First-principles data

Q: What does HSE give for a missing oxygen atom near the interface of o-HfO2(100) on a-SiO2 (5.7 Å deep in the a-SiO2 layer measured from interface 1, bonded to 2 Si) (remark: one site in one model; a metastable level; includes a wider rearrangement of the stack; not converged with the cell's size; this method missed its lab check)?
A: The E(0/-1) − Ev, orthorhombic HfO2 is 5.59 eV, the adiabatic (0/-1) trap level below the orthorhombic HfO2 conduction band is 0.44 eV, the thermodynamic charge-state transition energy (0/-1) measured from the valence band top of amorphous SiO2 is 6.06 eV, the Ec − E(0/-1), amorphous SiO2 is 1.41 eV, the E(-1/-2) − Ev, orthorhombic HfO2 is 4.94 eV and the adiabatic (-1/-2) trap level below the orthorhombic HfO2 conduction band is 1.09 eV.